First-principles data

## rearranged fluorinated wurtzite ZnO(10-10) with surface F, after HF adsorption to a coverage of 0.7 nm⁻², surface unit cell of 1.34 nm²
r2SCAN+rVV10 results
remark: a rebuilt layer, which a real surface needn't reach; from a provisional projection
bond-averaged ICOHP before surface treatment for the retained back bonds to zinc of a raised surface oxygen atom binding 1 added H: -1.79 eV
⟨ICOHP⟩ of intact O–Zn back bonds after modification (lifted surface O carrying 1 added H): -2.20 eV